Computed values

With r2SCAN, we obtain for a CuInP2S6-type monolayer of CuAlP2Se6 (relaxed from a polar start, dipole pointing up) (remark: the same calculation in r2SCAN+rVV10 missed its lab check; another form is lower than the polar one) a z of the mobile cation relative to the layer's middle of 1.237 Å.